{"formula": "the gas-phase ion-pair formation e⁻ + CuCp(NH3) → CuCp⁻ + NH3⁺ + e⁻", "xc": "CCSD(T)//ωB97X-D3(BJ)", "remark": "not checked against measurements; a structure keeps a stray imaginary mode", "thermochemical threshold at 0 K [eV]": 10.96}